crystal & space group & system & functional & average Poisson strain [%] \\
\hline
Hf$_6$CN$_5$ & P$\bar{3}$m1 & +0.5% [1$\bar{1}$00] uniaxial strain & r2SCAN & -0.132 \\
TaNbTiN$_3$ & P$\bar{6}$m2 & +2% [11$\bar{2}$0] uniaxial strain & PBE & -0.439 \\
NaLiTa2O6 & R3 & +1.5% uniaxial strain along [0001] & PBE & -0.375 \\
Ga$_4$TeSe$_3$ & P3m1 & -1.2% [11$\bar{2}$0] uniaxial strain & PBE+D3(BJ) & 0.261 \\
TiNiSi$_2$ & P4/mmm & +3% [001] uniaxial strain & PBEsol & -0.831 \\
Hf$_2$ZrMoN$_4$ & P3m1 & +1.6% [11$\bar{2}$0] uniaxial strain & PBEsol & -0.354 \\
TiHfCN & R3m & +3.6% [0001] uniaxial strain & PBE & -0.710 \\
L10 PdZn & - & -0.8% [001] uniaxial strain & PBEsol & 0.332 \\
Sr2Y2CP2 & P-6m2 & -1.5% uniaxial strain along [1-100] & PBEsol & 0.564 \\
Hf$_4$ZrC$_4$O & R3m & +0.8% [1$\bar{1}$00] uniaxial strain & PBE & -0.167 \\
Ti2Sn2S7Se & P3m1 & -1.2% uniaxial strain along [1-100] & PBE+D3(BJ) & 0.267 \\
Ba3SnTi2O9 & P4/mmm & +0.8% uniaxial strain along [001] & PBE & -0.207 \\